* near-interfacial Si DB (three back bonds to C) with added O in model 3 of a stack of SiO2 on {0001}-oriented 4H-SiC, 0.7 Å into the 4H-SiC from interface 1, the Si face, (0001), of 4H-SiC against SiO2: HISS (remark: one site in one model; the site was built around H, so may be tight; a lower structure may be missing; not checked against measurements) passivation reaction energy Er w.r.t. O2 molecules, with the Fermi energy at the centre of the 4H-SiC band gap (negative values exothermic) -2.83 eV, passivation reaction energy (negative if exothermic) from H2O, releasing H2 (Fermi level at mid-gap of 4H-SiC) -0.07 eV